Calculated properties

With HSE06+D3, we obtain for Nd<sub>3</sub>Te<sub>4</sub> in I-43d, No. 220 an a of 9.312 Å. Experiment gives it a = 9.43 Å (Th3P4 type).

Calculations on alpha-cobalt(II) iodide in P-3m1, No. 164 with GGA-PBE yield a V/N of 32.2 Å³/atom.